PBE0@PBE predicts that InAl3P4 in Pm has a calculated minimum vertical band gap of 3.200 eV.
GW (G₀W₀@HSE06) gives YAuSe2 in R-3m (at the lattice parameters of YAuS2) a calculated minimum vertical band gap of 3.552 eV.
DFT-PBEsol gives GaAl3P3As in Pmm2 a calculated minimum vertical band gap of 1.405 eV.
DD-RSH-CAM gives K2Li2HfTe4 in C222 a calculated minimum vertical band gap of 3.081 eV.
DFT-HSE06 gives SrSnS2 in Cm a calculated minimum vertical band gap of 0.856 eV.
mBJ predicts that In3Al2N5 in I-4m2 has a calculated minimum vertical band gap of 1.444 eV. In the lab, Al0.40In0.60N (alloy, P63mc) shows an optical gap of 2.3 eV (film, 298 K, apparent gap, high residual carrier concentration, optical transmittance).
MN12-SX predicts that tetragonal SiS2 (uniaxial strain ε = -0.5% along [100]) has a calculated minimum vertical band gap of 4.277 eV.
HISS gives In5N2P2As in Imm2 a calculated minimum vertical band gap of 0.666 eV.